- CrVO4 (Cmmm): r²SCAN+U density of states at the Fermi level 0.267 per eV per atom
- SmPtGe (Imm2): DFT (PBE) density of states at the Fermi level 0.65 per eV per atom
- LiMgMn2S4 (I-4): r2SCAN meta-GGA density of states at the Fermi level 0.49 per eV per atom
- La3SmAl2 (Pmc2_1): r2SCAN meta-GGA density of states at the Fermi level 0.912 per eV per atom
- Ta5WTe4 (C2/m), no spin: r²SCAN+rVV10 density of states at the Fermi level 0.42 per eV per atom
- UPtGe (Imm2): r2SCAN meta-GGA density of states at the Fermi level 0.46 per eV per atom
- Mn4FeCo2 (P4/nmm): r2SCAN meta-GGA density of states at the Fermi level 0.33 per eV per atom
- high-temperature V3O5: r²SCAN+U density of states at the Fermi level 0.12 per eV per atom